Computed values

the reaction AlFBr$_{2}$(g) + e⁻ → AlFBr(g) + Br⁻(g) was studied in ωB97M-V//ωB97X-D3(BJ) (remark: not checked against measurements), where its 0 K thermochemical threshold energy equals 0.98 eV.
The reaction SiH2Br2(g) → SiH2Br* + Br* (dissociative adsorption) at the two atoms of one dimer (bare Si and bare Si) on (001)-oriented Si with an otherwise H-saturated 2×1 surface reconstruction (slab area 2.36 nm² per cell) was studied in transition-state theory on HSE06-D3(BJ)//r2SCAN+rVV10 with a ωB97M-V cluster correction (remark: r2SCAN+rVV10 missed its lab check on barriers), where its log10(r/s⁻¹) per free site from the gas at 1 Torr and 400 °C equals 4.3, its log10(r/s⁻¹) per free site from the gas at 1 Torr and 600 °C equals 3.6, its log10(r/s⁻¹) per free site from the gas at 1 Torr and 800 °C equals 3.2, its log10(r/s⁻¹) per free site from the gas at 1 Torr and 1000 °C equals 2.9, its log_10 k(400 °C) for barrier crossing by the adsorbed reactant (k in s⁻¹) equals 11.6 and its log_10 k(600 °C) for barrier crossing by the adsorbed reactant (k in s⁻¹) equals 11.7.
Within RPBE//rev-vdW-DF2, Zn(C$_{2}$H$_{5}$)$_{2}$F(a) + WF$_{5}$(a) → W(C$_{2}$H$_{5}$)F$_{5}$(a) + Zn(C$_{2}$H$_{5}$)F(a) on a W(110) surface (remark: an adsorbate has partly split; a reactant or product has no intact minimum; further bonds break past the saddle) is found to have an activation energy relative to the separately adsorbed reactants of 1.29 eV.
A defect pair of a F dopant on an O site and an O-site vacancy (FO–VO) in monoclinic HfO$_{2}$ (P2$_{1}$/c) (4-fold Hf-coordinated O site (mean distance 2.20 Å) and 3-fold Hf-coordinated O site (mean distance 2.08 Å), total magnetic moment 0 μB for q = +1 and 1 μB for q = 0) was studied in HSE (remark: the host also self-traps holes; such values missed their lab check), where its 0 K emission peak width (FWHM) for capture of a VBM hole by the 0 charge state equals 0.47 eV.
an extra Ru atom in hydrogenated amorphous silicon carbonitride (SiCN:H) with 39% H (charge +1, mean over cells' lowest sites) was studied in r²SCAN (remark: this method missed its lab check; the glass is a bond-switching model), where its distance from Ru to its nearest neighbor equals 1.65 Å.
Within r2SCAN + SOC + Boltzmann transport with a constant mean free path, Bi$_{5}$Cu$_{4}$S$_{10}$ (C2/m) (r2SCAN-relaxed structure, b < c < a) (remark: the same calculation in r2SCAN missed its lab check; so anisotropic that a polycrystal's value can lie far from the mean) is found to have an apparent Hall density at T = 295 K based on the magnitude of the average R$_{H}$ of 0.382 ×10²² cm⁻³ and a Hall mobility at 295 K divided by the mean free path in nm of 2.37 cm²/Vs.
Within transition-state theory on rev-vdW-DF2//r2SCAN+rVV10, the reaction Mo(C6H6)2 → C12H11Mo* + H* (by C-H scission) on bare (0001) face of ruthenium (1.01 nm² supercell, gas pressure 10 Pa) (remark: this method missed its lab check on sticking probabilities; crowded by its periodic images) is found to have a log k$_{b}$ (base 10, backward reaction, s⁻¹) at 250 °C of 7.1.
the reaction iPr-amd* → CH3CH(CH3)NC(CH3)NC(CH3)CH3* + H* on Al/Ni-terminated NiAl(110) (iPr-amd: N,N'-diisopropylacetamidinate) was studied in rev-vdW-DF2 (remark: not checked against measurements), where its reaction energy with each species adsorbed separately equals 0.50 eV.
The reaction GeCl4(g) → GeCl3* + Cl* (dissociative adsorption; GeCl3 goes to the Ge atom and Cl to the Si atom) at the two atoms of one dimer (bare Si and bare Ge) on Si(001)-(2×1) with all other surface sites capped by H (periodic surface cell, 2.36 nm²) was studied in HSE06-D3(BJ)//r2SCAN+rVV10 with a ωB97M-V cluster correction (remark: r2SCAN+rVV10 missed its lab check on barriers), where its E$_{a}$ from the adsorbed state equals 0.18 eV, its saddle-point energy relative to the separated reactants equals -0.39 eV, its reverse barrier equals 2.87 eV and its overall energy barrier (largest rise from any state to a later one) equals 0.18 eV.
Within transition-state theory on rev-vdW-DF2//r2SCAN+rVV10, dicarbonyl(methylcyclopentadienyl)(nitrosyl)molybdenum adsorbed on a full inhibitor layer of acetic acid (bound by AcOH → C2H3O* + O* + ½ H2; 3.9 per nm²), less one molecule per cell, on bare (110) face of molybdenum (simulation cell cross-section 1.54 nm²) (remark: not checked against measurements; with estimated vibrations) is found to have an Arrhenius E$_{des}$ for intact molecular desorption at 250 °C of 2.27 eV, a common logarithm of k$_{des}$ in s⁻¹ for the molecularly adsorbed species leaving intact at 150 °C of -5.7, a common logarithm of k$_{des}$ in s⁻¹ for the molecularly adsorbed species leaving intact at 250 °C of -0.5 and a common logarithm of k$_{des}$ in s⁻¹ for the molecularly adsorbed species leaving intact at 350 °C of 3.0.
One CO2 molecule in amorphous SiO2 with one OH group to six Si (modelled as Si36O75H6) (at one cell's lowest site, centred 3.02 Å from the nearest atom of the undisturbed glass, closest contact O to O 2.99 Å, at rest) was studied in r2SCAN+rVV10 (remark: the glass is a bond-switching model), where its q$_{Bader}$(molecule) equals -0.02 e, its maximum intramolecular bond distance equals 1.169 Å, its largest shift in position of a host atom equals 0.07 Å and its glass strain energy equals 0.02 eV.
Within r2SCAN+rVV10, the reaction Si-O + H2O → Si-OH + H-O of one molecule with one Si-O bond in amorphous SiO2 (at one 1.63 Å bond picked as typical, with the attacked Si bonded to 4 O, and the leaving O to 2 Si at an angle of 126° to the bond, before the molecule comes) (remark: a learned potential made the glass) is found to have a q$_{Bader}$(attacked Si) of 3.26 e and a Bader charge on the leaving O atom of -1.63 e.
the reaction Ir(hfac)(CO)2* + O* → Ir(CF3C(O)CC(CF3)O)(CO)2* + OH* on Ir(211) (hfac: hexafluoroacetylacetonate) was studied in rev-vdW-DF2 (remark: this method missed its lab check), where its activation energy relative to the separately adsorbed reactants equals 2.21 eV.
Within HSE, a defect pair of a substitutional B atom and a substitutional B atom (BC–BC) in cubic diamond (C) (most stable configuration of each charge state) is found to have a charge-state -1 relaxation volume, Fermi level pinned to the valence band edge of 3.9 Å3, a relaxation volume in charge state -1 with the Fermi level at the conduction band minimum of 3.0 Å3, a biaxial strain coefficient of the formation energy ((001) plane, tensile strain positive) in charge state -1, Fermi energy at the valence-band maximum of -199 meV/%, a lowest slope of formation energy vs. tensile strain among defect orientations, uniaxial stress along [110], charge -1, Fermi level at the valence band maximum of -120 meV/% and a maximum strain derivative of the defect formation energy over orientations, uniaxial tension along [110], charge state -1, Fermi level at the VBM of -77 meV/%.
Within r2SCAN+rVV10, Ir on free-standing graphene with an O_4 divacancy (O substituting rim carbons) (remark: not checked against measurements; a trap on the path costs more to leave) is found to have a permeation barrier across the sheet, referenced to the landing site of 0.87 eV.
Within r2SCAN+rVV10//rev-vdW-DF2, Rh(211) with adsorbed cyclo-CCH$_{2}$CH$_{2}$CHCHCH$_{2}$CH$_{2}$CH (remark: the same calculation in rev-vdW-DF2 missed its lab check; the slab's lower magnetic state isn't used) is found to have a formation energy relative to CH$_{4}$(g) and H$_{2}$(g) of 6.42 eV.
H_i in amorphous InGaZnO$_{4}$ with a low mass density of 4.75 g/cm³ (structure 4, 168 atoms per cell) was studied in HSE06 (relaxed in HSE06) (remark: a learned potential made the glass; the activation energy is too high, to judge by measurements), where its macroscopic migration barrier, highest saddle on the easiest long-range path minus deepest-site energy, q = +1 equals 1.53 eV.
Within rev-vdW-DF2//r2SCAN+rVV10, the etch step Br2(g) → Br (on 1 Al) + Br (on 1 O) (Br2 breaking its Br-Br bond) on bare α-Al2O3(0001) (1.37 nm² cell) (remark: not checked against measurements) is found to have an E$_{ads}$ = E(surface + reactant) − E(surface) − E(reactant) of -0.77 eV and a ΔE$_{rxn}$ from isolated reactants to product of -0.48 eV.
Within r2SCAN+rVV10//rev-vdW-DF2, the sublimation 1/2 Zr2(dmap)2(OiPr)6(s) → ZrC14H33NO4(g) (molecular crystal, P-1, Z = 2 (primitive cell), ordered model of the disordered structure) (remark: the same calculation in rev-vdW-DF2 missed its lab check on differences between like compounds) is found to have an E$_{sub}$ (no ZPE or thermal corrections) of 179.5 kJ mol⁻¹ and a sublimation enthalpy at 298 K from the static energy with a −2RT correction of 174.5 kJ mol⁻¹.
Within PBE0-D3(BJ)//ωB97X-D3(BJ), the reactant-side complex (gas-phase insertion, CuCl + SiF$_{2}$ → Cu(SiClF$_{2}$)) (singlet state) (remark: not checked against measurements) is found to have a relative enthalpy at 298 K (vs. separated reactants) of -150.7 kJ mol⁻¹.
Within rev-vdW-DF2//r2SCAN+rVV10, an inhibitor layer of 1,2-ethanedithiol (bound by ethanedithiol + NH2* → C2H5S2* + NH3) on a-Si$_{3}$N$_{4}$ with an areal density of 4.3 per nm² for NH$_{2}$ and 4.3 per nm² for NH (simulation cell cross-section 1.16 nm²) (remark: r2SCAN+rVV10 missed its lab check on layers' densities and losses; one patch of a glass that a learned potential made; the slab has a lower form; this layer may not form) is found to have an incremental reaction energy per molecule from 0 to 0.9 molecules per nm² of -0.49 eV, an incremental reaction energy per molecule from 0.9 to 1.7 molecules per nm² of -0.36 eV, an incremental reaction energy per molecule from 1.7 to 2.6 molecules per nm² of -0.41 eV, an incremental reaction energy per molecule from 2.6 to 3.4 molecules per nm² of -0.02 eV and an incremental reaction energy per molecule from 3.4 to 4.3 molecules per nm² of 0.23 eV.
Within B2GP-PLYP-D3(BJ)//ωB97X-D3(BJ), the unimolecular decomposition of InF$_{2}$Cl(g) to InF$_{2}$(g) and Cl(g) (remark: not checked against measurements) is found to have a bond cleavage energy at 0 K of 3.54 eV.
Within CCSD(T)//ωB97X-D3(BJ), the electron-impact fragmentation of AgCl(NH$_{3}$) gas into the cation Ag(NH$_{3}$)⁺ and the atomic anion Cl⁻ (remark: not checked against measurements) is found to have a 0 K thermochemical threshold energy of 6.53 eV.
Within RPBE + Boltzmann transport with electron-phonon scattering, beta-MoB (Cmcm) (c < a < b setting) (remark: the same calculation in r2SCAN missed its lab check) is found to have an a-axis phonon-limited resistivity at 295 K of 17.3 μΩ-cm, a ρ$_{b}$(295 K), phonon-limited of 13.7 μΩ-cm, an electrical resistivity due to phonon scattering at 295 K, current along c of 11.7 μΩ-cm, an electron-phonon resistivity ρ$_{e}$-ph at 295 K (inverse of the orientationally averaged conductivity) of 13.9 μΩ-cm and a λ$_{mfp}$ at 295 K, from ρλ/ρ$_{e}$-ph of 5.28 nm.